First-principles data

- In8BiAs7 (F-43m), (100) surface: r2SCAN+rVV10 γ_surf 0.83 J m-2
- triclinic Y7AlCr8Te8O48 (P-1), (01-11) slab: r2SCAN+U (remark: may be polar) γ_surf 1.26 J m-2
- cubic PdBi3 (Im-3), (100) slab: r2SCAN γ_surf 0.48 J m-2
- triclinic NiTi7(CO3)16 (P-1), (101) slab, no spin: r2SCAN γ_surf 0.84 J m-2
- AgCuZnSiTe4 (I-4), (110) surface: r2SCAN γ_surf 0.47 J m-2
- monoclinic NbSi15B8P8 (C2), (001) slab: r2SCAN (remark: may be polar) γ_surf 1.63 J m-2
- tetragonal La3Ac (I4/mmm), (100) slab: r2SCAN γ_surf 0.70 J m-2
- orthorhombic YSn2 (Cmcm), (130) slab: PBEsol γ_surf 1.01 J m-2
- tetragonal YIrSi3 (I4mm), (103) slab: r2SCAN γ_surf 1.54 J m-2
- Y3Pd2Ag3 (P-62m), (10-10) surface: r2SCAN+rVV10 γ_surf 1.36 J m-2
- L12 FePd3 (Pm-3m), (221) surface: r2SCAN γ_surf 1.80 J m-2
- cubic Y16Zn7CrS32 (P-43m), (111) slab: r2SCAN γ_surf 0.72 J m-2
- Mn3Al2B2 (Cmmm), (131) surface: r2SCAN γ_surf 1.95 J m-2
- monoclinic Hg2SnS2Br2 (P21/c), (10-2) slab: r2SCAN+rVV10 γ_surf 0.21 J m-2
- orthorhombic Mn5Co3 (Cmmm), (010) slab: r2SCAN γ_surf 2.21 J m-2
- tetragonal LaCoSb2 (P4/nmm), (112) slab: r2SCAN+rVV10 γ_surf 1.10 J m-2
- rhombohedral Mg2CdWO6 (R3), (0001) slab: r2SCAN γ_surf 1.05 J m-2
- half-Heusler ZrIrAs (F-43m), (331) surface: r2SCAN (remark: may be polar) γ_surf 1.90 J m-2
- tetragonal Ti3Sn2 (P4/mbm), (211) slab: r2SCAN γ_surf 1.19 J m-2
- monoclinic CuGa5Se8 (C2), (110) slab: r2SCAN γ_surf 0.50 J m-2
- C6O2F4 (P21/c), (102) surface: r2SCAN+rVV10 γ_surf 0.15 J m-2
- alpha-CuAlCl4, (112) slab: r2SCAN γ_surf 0.12 J m-2
- monoclinic TaIr8As23 (Pm), (010) slab: r2SCAN γ_surf 1.10 J m-2
- Hf3C2 (Fddd), (001) surface: r2SCAN γ_surf 2.77 J m-2